Calculated properties

## Cu3Ge [P-6m2, #187]
DFT (LDA) results
density of electronic states g(E) within roughly 0.4 eV on either side of the Fermi level: 0.331 states/eV per atom

## InGaPAs [R3m, #160], neutral As_In, 28-atom cell
DFT-PBE results
mean outward relaxation of the nearest neighbours around the defect: -0.017 angstrom
displacement d_max of the most displaced host atom: 0.081 angstrom

## Mn2AsPS6, two-dimensional crystal
DFT-HSE06 results
largest local magnetic moment (spin contribution): 2.183 Bohr magnetons

## K2BiNbO6 [Fm-3m, #225]
MACE-MPA-0 (machine-learned potential) results
K0: 122 GPa

## L12 Ag3In
DFT (LDA) results
⟨vF⟩: 11.71 10⁵ m/s

## anatase HfO2 [I41/amd, #141], neutral V_Hf, 30-atom cell, O-rich
DFT-PBEsol results
remark: doubtful
ΔEf: 7.48 eV

## TaTe4 [C2/c, #15], Bi_Ta, 1 in 6
DFT-r2SCAN results
calculated HOMO-LUMO energy gap ΔEHL: 0.000 eV

## CaBe2Ge2 [P4/nmm], (100) surface, 8.1 Å film
PBEsol+D3(BJ) results
remark: doubtful: it includes the strain energy of another functional's geometry
surface energy σ: 1.46 J/m^2

## InGaS2 [R3m], sheet, 2 layers
PBE+D3(BJ) results
mean NN distance: 2.447 angstrom
thickness t measured between outermost atomic centres: 12.86 angstrom
average spacing between neighboring layers: 7.919 angstrom

## In3NP2 [P3m1, #156], (11-20) slab, 5.9 Å film
DFT-r2SCAN results
mean NN distance: 2.321 angstrom
z_max − z_min of the slab's atomic positions: 4.706 angstrom
shortest nearest-neighbor distance: 2.073 angstrom

## Cs2BrCl [P4/mmm, #123]
revPBE results
remark: doubtful: it includes the strain energy of another functional's geometry
formation energy referenced to the Pm-3m phases of CsCl and CsBr: 6.960 meV/atom

## HfSnO4 [C2/m, #12]
DFT-r2SCAN results
calculated band gap: 3.51 eV